1. NiZrSnO6 (P21212, #18): r2SCAN+U+rVV10 V/N 11.0 Å^3/atom
2. Sc2CrMoN4 (P1, #1): DFT (r2SCAN) V/N 10.4 Å^3/atom
3. MgOs2O6 (P42/mnm, #136): DFT (r2SCAN) V/N 10.8 Å^3/atom
4. Mg2CoSe3 (Pmm2): r2SCAN+rVV10 V/N 20.4 Å^3/atom